At the rev-vdW-DF2 level, fluorine interstitial in the subsurface region of NiAl(100) (Al-terminated) (1.5 fluorine atoms per nm², in the most stable of the sites lying up to 2.15 Å under the surface) shows a z(F) − z(top atoms of clean surface) of -2.03 angstrom, a distance between F and the closest Al atom of 1.87 angstrom, a distance between F and the closest Ni atom of 2.16 angstrom and an AIM atomic charge q_F of -1.03 e.